Computed values

orthorhombic TaTi2B4 (Pmm2, no. 25) was studied in phonons alone in PBEsol, at 300 K, where its electron mean free path λ (300 K) equals 18.4 nm. Ti7C (R3m) was studied in phonons alone in PBEsol, at 300 K, where its electron mean free path λ (300 K) equals 2.6 nm. Within phonons alone in PBEsol, at 300 K, cubic NiH (Fm-3m, no. 225) is found to have an electron mean free path λ (300 K) of 17.8 nm. Within phonons alone in PBEsol, at 300 K, CaBeSi (P4/nmm) is found to have an electron mean free path λ (300 K) of 9.7 nm. Within phonons alone in PBEsol, at 300 K, hexagonal InPt2Sb (P-6m2, no. 187) is found to have an electron mean free path λ (300 K) of 11.5 nm. tetragonal ZnPt4MgLi2 (P4/mmm, no. 123) was studied in phonons alone in PBEsol, at 300 K, where its electron mean free path λ (300 K) equals 30.7 nm. hexagonal TaC (P6_3/mmc, no. 194) was studied in phonons alone in PBEsol, at 300 K, where its electron mean free path λ (300 K) equals 11.7 nm. Within phonons alone in PBEsol, at 300 K, trigonal Zr2PTe2 (P-3m1, no. 164) is found to have an electron mean free path λ (300 K) of 4.8 nm. Within phonons alone in PBEsol, at 300 K, trigonal Ga2Nb3HfC2 (P3m1, no. 156) is found to have an electron mean free path λ (300 K) of 7.3 nm. AgGaAl6 (R-3m) was studied in phonons alone in PBEsol, at 300 K, where its electron mean free path λ (300 K) equals 12.7 nm. CsCl-type PdLi was studied in phonons alone in PBEsol, at 300 K, where its electron mean free path λ (300 K) equals 31.3 nm. half-Heusler NiMgSb was studied in phonons alone in PBEsol, at 300 K, where its electron mean free path λ (300 K) equals 13.6 nm.